formula & system & theory & remark & result \\
\hline
CH$_3$CHCH$_2$* → CH$_2$CHCH$_2$* + H* on Mo(111) & - & harmonic transition-state theory on RPBE//rev-vdW-DF2 & - & base-10 logarithm of the forward reaction rate constant in s⁻¹ at 200 °C 10.4; base-10 logarithm of the forward reaction rate constant in s⁻¹ at 300 °C 10.9; base-10 logarithm of the forward reaction rate constant in s⁻¹ at 400 °C 11.2; log10 of the backward rate constant in site⁻¹ s⁻¹ at 300 °C and unit coverages 7.2; log10 of the reaction probability per incident gas molecule at 300 °C -1.9 \\
reaction Mo(N(CH3)2)2(NH2)* → Mo(HN(CH3)2)(N(CH3)2)(NH)* on Mo/N-terminated β-Mo2N(001) & - & harmonic transition-state theory on optB88-vdW//rev-vdW-DF2 & the same calculation in rev-vdW-DF2 missed its lab check on barriers & base-10 logarithm of the forward reaction rate constant in s⁻¹ at 200 °C 1.6; base-10 logarithm of the forward reaction rate constant in s⁻¹ at 300 °C 3.6; base-10 logarithm of the forward reaction rate constant in s⁻¹ at 400 °C 4.9; log10(k$_{rev}$/s⁻¹) at 300 °C 6.5 \\
the reaction SiI3CH2CHCH2* → SiI2CH2CHCH2* + I* on Co/Si-terminated CoSi(100) & - & harmonic transition-state theory on rev-vdW-DF2 & this method missed its lab check on barriers & base-10 logarithm of the forward reaction rate constant in s⁻¹ at 200 °C 10.6; base-10 logarithm of the forward reaction rate constant in s⁻¹ at 300 °C 10.9; base-10 logarithm of the forward reaction rate constant in s⁻¹ at 400 °C 11.2; log10 of the reaction probability per incident gas molecule at 300 °C 0.0 \\
Ta(NH)Cl$_2$(ads) → Ta(NH)Cl(ads) + Cl(ads) on ε-TaN(10-11) (N termination) & - & harmonic transition-state theory on RPBE//rev-vdW-DF2 & the barrier may be far too high, as the path may not begin at the reactant's lowest pose & base-10 logarithm of the forward reaction rate constant in s⁻¹ at 200 °C 5.2; base-10 logarithm of the forward reaction rate constant in s⁻¹ at 300 °C 6.5; base-10 logarithm of the forward reaction rate constant in s⁻¹ at 400 °C 7.5; log10 of the backward rate constant in site⁻¹ s⁻¹ at 300 °C and unit coverages 4.1 \\
CCCC* dissociation to 2 C2* on the Si termination of Mo$_3$Si(110) & - & harmonic transition-state theory on rev-vdW-DF2 & this method missed its lab check on barriers & base-10 logarithm of the forward reaction rate constant in s⁻¹ at 200 °C 2.7; base-10 logarithm of the forward reaction rate constant in s⁻¹ at 300 °C 4.6; base-10 logarithm of the forward reaction rate constant in s⁻¹ at 400 °C 5.9; log10 of the backward rate constant in site⁻¹ s⁻¹ at 300 °C and unit coverages 3.0 \\
CH$_2$C(N)NH$_2$* → CH$_2$C(N)NH* + H* on Ni/Si-terminated NiSi(111) & - & harmonic transition-state theory on rev-vdW-DF2 & this method missed its lab check on barriers; the surface itself rearranges & base-10 logarithm of the forward reaction rate constant in s⁻¹ at 200 °C 2.4; base-10 logarithm of the forward reaction rate constant in s⁻¹ at 300 °C 4.2; base-10 logarithm of the forward reaction rate constant in s⁻¹ at 400 °C 5.4; log10 of the backward rate constant in site⁻¹ s⁻¹ at 300 °C and unit coverages 0.7 \\
the reaction Ir(CH2CHCH2)(CO)2* → Ir(CH2CHCH2)(CO)* + CO* on Ir(211) & - & harmonic transition-state theory on rev-vdW-DF2 & this method missed its lab check on barriers & base-10 logarithm of the forward reaction rate constant in s⁻¹ at 200 °C 12.4; base-10 logarithm of the forward reaction rate constant in s⁻¹ at 300 °C 12.5; base-10 logarithm of the forward reaction rate constant in s⁻¹ at 400 °C 12.6; log10 of the backward rate constant in site⁻¹ s⁻¹ at 300 °C and unit coverages 6.0 \\
formation of Ru* and F* from RuF* on the Ru(0001) surface with C preadsorbed at an areal density of 3.9 nm⁻² & slab cell with a surface area of 1.02 nm² & harmonic transition-state theory on optB88-vdW//rev-vdW-DF2 & the same calculation in rev-vdW-DF2 missed its lab check on clean surfaces' barriers; the search may have missed a lower arrangement of the layer & base-10 logarithm of the forward reaction rate constant in s⁻¹ at 200 °C 1.1; base-10 logarithm of the forward reaction rate constant in s⁻¹ at 300 °C 3.1; base-10 logarithm of the forward reaction rate constant in s⁻¹ at 400 °C 4.5; log10 of the backward rate constant in site⁻¹ s⁻¹ at 300 °C and unit coverages 11.4 \\
SiH$_3$N(CH$_3$)$_2$* ⟶ SiH$_2$N(CH$_3$)$_2$* + H* at the Si-terminated (011) facet of RhSi (MnP structure type, lattice constants b < a < c) & - & harmonic transition-state theory on rev-vdW-DF2 & this method missed its lab check on barriers; it probably has a faster way to split & base-10 logarithm of the forward reaction rate constant in s⁻¹ at 200 °C 12.8; base-10 logarithm of the forward reaction rate constant in s⁻¹ at 300 °C 12.9; base-10 logarithm of the forward reaction rate constant in s⁻¹ at 400 °C 12.9; log10 of the backward rate constant in site⁻¹ s⁻¹ at 300 °C and unit coverages 5.4; log10 of the reaction probability per incident gas molecule at 300 °C 0.0 \\
Rh(acac)3* → Rh(acac)2* + acac* on Rh(111) & acac: acetylacetonate & harmonic transition-state theory on rev-vdW-DF2 & this method missed its lab check on barriers; only an estimate, as no saddle converged & base-10 logarithm of the forward reaction rate constant in s⁻¹ at 200 °C 5.0; base-10 logarithm of the forward reaction rate constant in s⁻¹ at 300 °C 6.5; base-10 logarithm of the forward reaction rate constant in s⁻¹ at 400 °C 7.5; log10 of the backward rate constant in site⁻¹ s⁻¹ at 300 °C and unit coverages -4.7; log10 of the reaction probability per incident gas molecule at 300 °C 0.0 \\
the reaction Ti(CH3)2Cp2* + H* → Ti(CH3)2(Cp)* + CpH* on Al-terminated Al3Ti(110) & - & harmonic transition-state theory on RPBE//rev-vdW-DF2 & only an estimate, as no saddle converged & base-10 logarithm of the per-site forward rate constant in s⁻¹ at 200 °C and unit coverages -9.4; base-10 logarithm of the per-site forward rate constant in s⁻¹ at 300 °C and unit coverages -5.4; base-10 logarithm of the per-site forward rate constant in s⁻¹ at 400 °C and unit coverages -2.6; log10 of the backward rate constant in site⁻¹ s⁻¹ at 300 °C and unit coverages -3.3 \\
CH$_3$CH$_2$CH$_2$CH$_3$* dissociation to CH$_3$CH$_2$CH$_2$CH$_2$* and H* on Mo/Si-terminated t-MoSi$_2$(110) & - & harmonic transition-state theory on rev-vdW-DF2 & this method missed its lab check on barriers & base-10 logarithm of the forward reaction rate constant in s⁻¹ at 200 °C 2.8; base-10 logarithm of the forward reaction rate constant in s⁻¹ at 300 °C 4.5; base-10 logarithm of the forward reaction rate constant in s⁻¹ at 400 °C 5.7; log10 of the backward rate constant in site⁻¹ s⁻¹ at 300 °C and unit coverages 6.5; log10 of the reaction probability per incident gas molecule at 300 °C -6.9 \\
AlFI* → AlI* + F* on Al/Co-terminated CoAl(110) & - & harmonic transition-state theory on r2SCAN+rVV10//rev-vdW-DF2 & the same calculation in rev-vdW-DF2 missed its lab check on barriers; a bond is so stretched that an adsorbate may be little more than its pieces; the slab's lower magnetic state isn't used & base-10 logarithm of the forward reaction rate constant in s⁻¹ at 200 °C -4.2; base-10 logarithm of the forward reaction rate constant in s⁻¹ at 300 °C -1.3; base-10 logarithm of the forward reaction rate constant in s⁻¹ at 400 °C 0.8 \\
*SiI$_3$N(CH$_3$)$_2$ → *N(CH$_3$)$_2$ + *SiI$_3$ on the Si-terminated (112) facet of tetragonal-phase WSi$_2$ & - & harmonic transition-state theory on rev-vdW-DF2 & this method missed its lab check on barriers; only an estimate, as no saddle converged; further bonds break past the saddle & base-10 logarithm of the forward reaction rate constant in s⁻¹ at 200 °C 9.7; base-10 logarithm of the forward reaction rate constant in s⁻¹ at 300 °C 10.1; base-10 logarithm of the forward reaction rate constant in s⁻¹ at 400 °C 10.5; log10 of the backward rate constant in site⁻¹ s⁻¹ at 300 °C and unit coverages -1.9; log10 of the reaction probability per incident gas molecule at 300 °C 0.0 \\
reaction RuF* → Ru* + F* on Ru/Si-terminated CsCl-type RuSi(110) & - & harmonic transition-state theory on r2SCAN+rVV10//rev-vdW-DF2 & the same calculation in rev-vdW-DF2 missed its lab check on barriers & base-10 logarithm of the forward reaction rate constant in s⁻¹ at 200 °C 3.7; base-10 logarithm of the forward reaction rate constant in s⁻¹ at 300 °C 5.2; base-10 logarithm of the forward reaction rate constant in s⁻¹ at 400 °C 6.3; log10 of the backward rate constant in site⁻¹ s⁻¹ at 300 °C and unit coverages 5.7 \\
the reaction CH2C* + O* → CHC* + OH* on W(110) & - & harmonic transition-state theory on r2SCAN+rVV10//rev-vdW-DF2 & the same calculation in rev-vdW-DF2 missed its lab check on barriers; a lower path, on which other bonds change too, may exist & base-10 logarithm of the per-site forward rate constant in s⁻¹ at 200 °C and unit coverages -3.1; base-10 logarithm of the per-site forward rate constant in s⁻¹ at 300 °C and unit coverages -0.3; base-10 logarithm of the per-site forward rate constant in s⁻¹ at 400 °C and unit coverages 1.7; log10 of the backward rate constant in site⁻¹ s⁻¹ at 300 °C and unit coverages 0.8 \\